- cubic ScAlW₃O₁₂ (P2₁3): a learned potential, on slabs that it relaxed and DFT didn't average surface energy of the equilibrium crystal shape from slabs relaxed with a machine-learned potential rather than DFT 0.72 J m⁻², relative area of the predominant {hkl} family on the equilibrium crystal shape (ECS), from MLIP-optimized slabs without DFT reoptimization 62 %, flatness of the Wulff construction from slabs optimized with a machine-learned interatomic potential and not with DFT 1, elongation of the Wulff construction from slabs optimized with a machine learning interatomic potential but not with DFT 1, sphericity of the equilibrium crystal shape from slabs relaxed with a machine-learning potential rather than DFT 0.95
- orthorhombic Cs₅RbPtTe₂ (Pnma), (001) surface plane: r2SCAN+rVV10 IP 2.97 eV
- Li2FeO2 (C2/m): r2SCAN+U bulk modulus K 107 GPa
- cubic CaIn₂O₄ (Fd3̄m): PBEsol enthalpy of formation -2.06 eV/atom